DFT results

compound	system	functional	remark	result
non-crystalline In–Ga–Zn oxide with [In]:[Ga]:[Zn] = 2:1:3	O atom (bonded to 1 In and 3 Zn; 3.22 Å from the defect) at interstitial H (charge -1; as H on metal; nearest metals Zn at 1.7 Å, Zn at 1.7 Å, Zn at 2.6 Å, Zn at 2.7 Å and Zn at 3.0 Å)	r2SCAN meta-GGA	not checked against measurements; a learned potential made the glass; usually not the lowest form at this charge; includes a lasting rearrangement of the glass; without the cell's charged background, about 0.2 eV higher per unit of positive charge; with the core hole its sign may differ	initial-state O 1s binding-energy shift (relative to its element's mean in the defect-free film) 0.23 eV; initial-state O 1s binding-energy shift (relative to the same atom without the defect) -0.31 eV
amorphous Ga-Zn oxide (Ga:Zn = 1:2)	O atom (bonded to 1 Ga and 3 Zn; 3.31 Å from the defect) at an O vacancy holding one H (charge -1; as H on metal; the missing O was bonded to 1 Ga and 3 Zn; nearest metals Zn at 1.3 Å, Ga at 1.7 Å, Zn at 2.0 Å, Zn at 2.1 Å and Zn at 3.2 Å)	r2SCAN meta-GGA	not checked against measurements; a learned potential made the glass; it may ionize in a larger cell; metals trap two of the electrons, and in HSE06 such forms are almost never as stable as charge +1; without the cell's charged background, about 0.2 eV higher per unit of positive charge; with the core hole its sign may differ	initial-state O 1s binding-energy shift (relative to its element's mean in the defect-free film) -0.15 eV; initial-state O 1s binding-energy shift (relative to the same atom without the defect) 0.11 eV
amorphous InGaZnO4	O atom (bonded to 1 In and 2 Ga; to 3 Ga without the defect; 2.63 Å from the defect) at an O vacancy holding one H (charge -1; as H on metal; the missing O was bonded to 1 In, 1 Ga and 1 Zn; nearest metals Zn at 1.7 Å, In at 1.9 Å, Ga at 2.3 Å, Ga at 2.6 Å and Ga at 3.1 Å)	r2SCAN meta-GGA	not checked against measurements; a learned potential made the glass; it may ionize in a larger cell; metals trap two of the electrons, and in HSE06 such forms are almost never as stable as charge +1; without the cell's charged background, about 0.2 eV higher per unit of positive charge; with the core hole its sign may differ	initial-state O 1s binding-energy shift (relative to its element's mean in the defect-free film) -0.25 eV; initial-state O 1s binding-energy shift (relative to the same atom without the defect) -0.31 eV
non-crystalline In–Ga–Zn oxide with [In]:[Ga]:[Zn] = 2:3:1	interstitial H (charge +1)	r2SCAN meta-GGA	not checked against measurements; a learned potential made the glass; without the cell's charged background, about 0.2 eV higher per unit of positive charge; with the core hole its sign may differ; some sites aren't minima in HSE06; some sites include a lasting rearrangement of the glass	initial-state O 1s binding-energy shift (averaged over the O other than a hydroxyl's within 4 Å of the defect, relative to the same atoms without it, mean over 34 sites) 0.10 eV; initial-state O 1s binding-energy shift (averaged over the O other than a hydroxyl's within 4 Å of the defect, relative to the same atoms without it, lowest of 34 sites) -0.15 eV; initial-state O 1s binding-energy shift (averaged over the O other than a hydroxyl's within 4 Å of the defect, relative to the same atoms without it, highest of 34 sites) 0.25 eV
a-InGaO (In:Ga = 1:2)	O atom (bonded to 2 In and 2 Ga; 3.84 Å from the defect) at an O vacancy with one H 3.4 Å away (charge +1; as H on metal; the missing O was bonded to 1 In and 3 Ga; the metals nearest to the vacant site are Ga at 1.8 Å, Ga at 2.0 Å, Ga at 2.2 Å, In at 2.7 Å and Ga at 3.3 Å)	r2SCAN meta-GGA	not checked against measurements; a learned potential made the glass; without the cell's charged background, about 0.2 eV higher per unit of positive charge; with the core hole its sign may differ	initial-state O 1s binding-energy shift (relative to its element's mean in the defect-free film) -0.30 eV; initial-state O 1s binding-energy shift (relative to the same atom without the defect) 0.11 eV
a-InGaO (In:Ga = 1:1)	O atom (bonded to 3 Ga; 2.45 Å from the defect) at an O vacancy with one H 2.1 Å away (charge -1; as H on metal; the missing O was bonded to 1 In and 2 Ga; the metals nearest to the vacant site are Ga at 1.4 Å, In at 1.7 Å, Ga at 2.5 Å, Ga at 3.4 Å and Ga at 3.4 Å)	r2SCAN meta-GGA	not checked against measurements; a learned potential made the glass; the structure isn't a minimum in HSE06; metals trap two of the electrons, and in HSE06 such forms are almost never as stable as charge +1; without the cell's charged background, about 0.2 eV higher per unit of positive charge; with the core hole its sign may differ	initial-state O 1s binding-energy shift (relative to its element's mean in the defect-free film) -0.08 eV; initial-state O 1s binding-energy shift (relative to the same atom without the defect) -0.10 eV
a-GaZnO (Ga:Zn = 1:5)	O atom (bonded to 2 Ga and 1 Zn; 2.98 Å from the defect) at an O vacancy holding one H (charge +1; as H on metal; the missing O was bonded to 1 Ga and 3 Zn; nearest metals Ga at 1.8 Å, Zn at 2.0 Å, Zn at 2.5 Å, Zn at 2.7 Å and Ga at 3.2 Å)	r2SCAN meta-GGA	not checked against measurements; a learned potential made the glass; without the cell's charged background, about 0.2 eV higher per unit of positive charge; with the core hole its sign may differ	initial-state O 1s binding-energy shift (relative to its element's mean in the defect-free film) 0.12 eV; initial-state O 1s binding-energy shift (relative to the same atom without the defect) 0.02 eV
a-GaZnO (Ga:Zn = 1:1)	O atom (bonded to 1 Ga and 2 Zn; 3.86 Å from the defect) at interstitial H (charge +1; as a hydroxyl; nearest metals Ga at 2.3 Å, Zn at 2.4 Å, Zn at 2.5 Å, Ga at 2.7 Å and Ga at 2.8 Å)	r2SCAN meta-GGA	not checked against measurements; a learned potential made the glass; without the cell's charged background, about 0.2 eV higher per unit of positive charge; with the core hole its sign may differ	initial-state O 1s binding-energy shift (relative to its element's mean in the defect-free film) 0.04 eV; initial-state O 1s binding-energy shift (relative to the same atom without the defect) 0.06 eV